Calculated properties

Q: What does PBEsol ΔSCF on r²SCAN+rVV10 geometries give for an F atom (bonded to Mo, and to Hf of the surface; one of 3 alike) of intact adsorbed MoF6 on non-crystalline HfO2 carrying 6.7 fluorine atoms per nm² of surface (surface coverage 0.84 nm⁻²) (remark: its lab check passed, but had no case like this; one small patch, and a learned potential made the glass; the surface is metastable, as it has a lower form; a bond of the surface opens)?
A: The E_B(F 1s) (adsorbate-free surface E_vac = 0, calibrated to one experimental line) is 690.64 eV.

Task: estimate the LAK with a full core hole on r²SCAN geometries result for an O atom (neighbours Zn at 1.84 Å (which has 4 O), Ga at 1.87 Å (4 O), In at 2.16 Å (6 O); 2.16 Å from the defect) at an O vacancy (charge +2; the missing O was bonded to 1 In, 1 Ga and 1 Zn; nearest metals In at 2.1 Å, Ga at 2.1 Å, Zn at 2.4 Å, In at 3.2 Å and Ga at 3.3 Å) in amorphous oxide with a metal composition of In:Ga:Zn = 3:1:1 (spectral broadening 1 eV, measured ZnO peak used as the energy calibration standard) (remark: such values missed their lab check; a learned potential made the glass).
Answer: O K-edge onset energy (σ = 0.25 Mb) 531.72 eV, centroid energy of the O K-edge absorption spectrum between 528 and 548 eV 538.81 eV, O K-edge XANES peak energy (peak 1 of 3) 533.2 eV, hν at the 2nd of 3 O K-edge absorption maxima 536.6 eV and O K-edge photoabsorption peak location (no. 3 of 3) 544.0 eV

Q: What does DD-r²SCAN give for the Al–F complex (Al_{Zr}–F_{O}) in HZO [Pc] (ordered alloy, lowest-energy configuration for each charge state) (remark: not checked against measurements)?
A: The relaxation volume of the defect with charge -2, electron chemical potential at the VBM is 2.5 Å³, the defect relaxation volume in charge state -2 at E_F = E_CBM is -1.8 Å³, the gradient of formation energy against tensile biaxial strain, (001) plane, charge -2, p-type limit (E_F at VBM) is -1 meV/% and the dE^f/dε under [100] uniaxial tension, charge state -2, E_F = E_V is 16 meV/%.

Q: What does binary-encounter-Bethe (BEB) theory on G0W0 levels//ωB97X-D3(BJ) give for gaseous AlMe2(OAc) (name: (acetato)dimethylaluminium) (remark: not checked against measurements)?
A: The electron-impact ionization rate constant (Maxwellian EEDF, T_e = 2 eV) is 2.8e-16 m³/s, the electron-impact ionization rate constant (Maxwellian EEDF, T_e = 3 eV) is 2.6e-15 m³/s, the electron-impact ionization rate constant (Maxwellian EEDF, T_e = 5 eV) is 1.9e-14 m³/s and the electron-impact ionization rate constant (Maxwellian EEDF, T_e = 10 eV) is 1.1e-13 m³/s.

Q: What does r2SCAN meta-GGA give for an O atom (bonded to 4 Zn; 3.31 Å from the defect) at an O vacancy holding two H (charge 0; as two H on metals; the missing O was bonded to 4 Zn; nearest metals Zn at 1.7 Å, Zn at 2.0 Å, Zn at 2.1 Å, Zn at 2.6 Å and In at 3.1 Å) in amorphous ternary oxide containing indium and zinc in a mole ratio of 1 to 5 (remark: such values missed their lab check; a learned potential made the glass)?
A: The electric quadrupole coupling constant C_Q of the O-17 nucleus is 2.55 MHz and the EFG asymmetry parameter η is 0.25.

Q: What does r2SCAN meta-GGA give for hydrogen interstitial at the As-core 90-degree Shockley partial in aluminum arsenide [F-43m] (Burgers vector 1/6⟨112⟩, line along ⟨110⟩, glide plane (111), core structure: glide set, with the double-period reconstruction, one defect per 16.1 Å of line) (remark: not checked against measurements; includes the potential of a charged line, which depends on the cell)?
A: The charge transition level ε(-1/-2) at the dislocation core, relative to the bulk VBM is 1.00 eV.

Q: What does r²SCAN+rVV10 give for the band of the antisymmetric deformation of CH3 bonded to Si (6 modes per cell) at the reacting site after the step SiMe3(NMe2) → SiMe3* + NMe2* on clean GaN(10-10) slab (slab model with a cell area of 1.0 nm²) (remark: the product may have lower forms)?
A: The harmonic vibrational frequency of the band's lowest mode is 1419 cm^-1, the position of the band's highest-lying mode in the harmonic approximation is 1471 cm^-1, the harmonic vibrational frequency for an electric field normal to the surface is 1467 cm^-1 and the infrared absorption wavenumber (harmonic approx., in-plane field) is 1435 cm^-1.

Task: estimate the HISS + transition-state theory with r²SCAN prefactors result for H interstitial in amorphous In-W-O (In:W = 5:1) (average over sites) (remark: a learned potential made the glass; not checked against measurements; leaves out hops that are too fast for the theory, which lowers the mean).
Answer: log10 proton-transfer rate constant (s⁻¹) at 250 °C, O–H···O → O···H–O, lowest-barrier hop, q = +1 4.8 and log10 proton-transfer rate constant (s⁻¹) at 400 °C, O–H···O → O···H–O, lowest-barrier hop, q = +1 6.6

Q: What does PBEsol on HSE06 geometries give for an O vacancy (charge 0; 5.5 Å into the amorphous SiO2 from the interface; nearest its centre are Si at 1.3 Å, Si at 1.4 Å and O at 2.2 Å) in a stack of SiO2 layer on the (1-100) surface of GaN (remark: atoms' shifts narrowly missed their lab check; one small model of the interface)?
A: The defect-induced Si 2p core-level binding energy shift (initial-state approximation, mean of 2 atoms at 4.0 Å from the defect centre) is 0.03 eV and the initial-state shift in the 2p binding energy of one silicon atom caused by the defect centered 4.1 Å away is 0.13 eV.

Task: estimate the r²SCAN+rVV10 result for a free-standing (110) film of 2 cation layers cut from rutile (P42/mnm) SnO2 (bare) (remark: not checked against measurements; the k-mesh can miss a band edge).
Answer: two-surface average ionization energy (IE) 8.09 eV, EA (average of both surfaces) 6.37 eV and calculated VBM–CBM gap (counting any surface states) 1.72 eV

Q: What does RPBE//rev-vdW-DF2 give for the dissociation of adsorbed N2H4 to adsorbed NH2NH and H on Ru(10-15) with 1.8 preadsorbed acetylacetonate ligands per nm² (1.69 nm² cell, acac: acetylacetonate) (remark: the clean surface's cell may differ in width)?
A: The TS energy shift, covered minus clean surface, gas-referenced is 0.20 eV.

Q: What does r2SCAN meta-GGA give for Ru2Al3 [I4/mmm] (Os2Al3 structure, under uniaxial tensile stress along [110]) (remark: past the first instability in r2SCAN)?
A: The ε_trans along [001] at ε_axial = +25% is -2.8 %, the ε_trans along [001] at ε_axial = +27.5% is -2.9 % and the ε_trans along [001] at ε_axial = +30% is -3.0 %.